Computed values

With DFT-r2SCAN, we obtain for Na at the Ge position (Na(Ge)) in zinc-blende GeSi (remark: this charge state isn't settled) a Bader charge on Na for defect charge state q = +1 of 0.80 e. With r²SCAN+rVV10, we obtain for the Na interstitial (Na(i)) in alpha-MoTe2 a Bader charge on Na for defect charge state q = +1 of 0.80 e. With r²SCAN+rVV10, we obtain for Na on Mg's site in Mg3CdTe4 (P-43m) (an ordered alloy) a Bader charge on Na for defect charge state q = -1 of 0.81 e.